DFT results

r2SCAN on r2SCAN+rVV10 geometries run on pristine (1̄11) facet of m-HfO₂, F atom (in F4Ta; bonded to Ta; one of 2 alike) of reacted TaF5 (split into F4Ta (on Hf and O) and F (on Hf)), θ = 0.76 nm⁻² (remark: other products may be lower) finished: net Bader charge of the fluorine atom in the ground state = -0.66 e, final-state partial charge on F from Bader analysis, including the charge of the core hole = 0.04 e, adsorbate Bader electron gain in the core-hole state (overstates charge transfer) = 0.28, range of initial-state F 1s core-level shifts among like atoms (max − min) = 0.27 eV
ωB97M-V/SMD//B3LYP-D4 with no outer waters run on [Ce(C₄H₅NO₄)(H₂O)₆]⁺ in aqueous solution, tricapped trigonal prismatic, doublet, ligand bound by 1 amine N and 2 carboxyl O; ligand, in any protonation state: iminodiacetate (remark: a structure keeps a stray imaginary mode) finished: Ce IAO atomic charge = 1.38 e, intrinsic atomic orbital charge on the iminodiacetate ligand = -1.28 e, average intrinsic atomic orbital (IAO) charge per coordinated water molecule = 0.15 e, most positive IAO partial charge among the hydrogen atoms = 0.425 e, unpaired spin population on the Ce atom = 1.01